DFT results

| compound | system | theory | remark | result |
|---|---|---|---|---|
| clean Si(111)-(2×2) with adatoms | reaction SiH2Cl2(g) → SiHCl2* + H* (dissociative adsorption; SiHCl2 goes to the Si adatom and H to the Si rest atom) at an adatom and the nearest rest atom (bare Si and bare Si), 1.54 nm² surface cell | transition-state theory on r2SCAN+rVV10 | this method missed its lab check on barriers | log₁₀ of the rate of crossing the barrier from the gas, per free site, in s⁻¹, at p = 1 Torr and T = 400 °C -0.2; log₁₀ of the rate of crossing the barrier from the gas, per free site, in s⁻¹, at p = 1 Torr and T = 600 °C 0.3; log₁₀ of the rate of crossing the barrier from the gas, per free site, in s⁻¹, at p = 1 Torr and T = 800 °C 0.7; log₁₀ of the rate of crossing the barrier from the gas, per free site, in s⁻¹, at p = 1 Torr and T = 1000 °C 1.0; log k (base 10, s⁻¹) referenced to the adsorbed state, T = 400 °C 7.9; log k (base 10, s⁻¹) referenced to the adsorbed state, T = 600 °C 8.9 |
| (101) surface of α-cristobalite SiO2 with 4.9 fluorine atoms per square nanometer | etch step (*O)2SiF2 + HCl(g) → (*O)SiClF2 + *OH (HCl breaking the Si-O back bond; once the site has reacted with 1 HF), 1.63 nm² surface cell | transition-state theory on r2SCAN+rVV10 | this method missed its lab check on barriers | base-10 logarithm of the reaction rate in s⁻¹ per unoccupied site, starting from the gaseous reactant at 1 Torr and 25 °C -17.8; base-10 logarithm of the reaction rate in s⁻¹ per unoccupied site, starting from the gaseous reactant at 1 Torr and 250 °C -9.2; base-10 logarithm of the reaction rate in s⁻¹ per unoccupied site, starting from the gaseous reactant at 1 Torr and 600 °C -4.5; decadic logarithm of the barrier-crossing rate constant in s⁻¹ from the adsorbed state at 25 °C -12.3; decadic logarithm of the barrier-crossing rate constant in s⁻¹ from the adsorbed state at 250 °C -2.5 |